First-principles data

Within DFT (r2SCAN), Zn$_{4}$In$_{2}$O$_{7}$ (P6$_{3}$/mmc) is found to have an incompressibility of 151 GPa.
Ru$_{3}$PdAl$_{4}$ (Pmmm) was studied in DFT (r2SCAN), where its incompressibility equals 209 GPa.
Within r2SCAN+U, Fe$_{2}$Te$_{4}$O$_{11}$ (P2$_{1}$/c) is found to have an incompressibility of 38 GPa.
HfOs (Pm-3m) was studied in DFT (r2SCAN), where its incompressibility equals 237 GPa.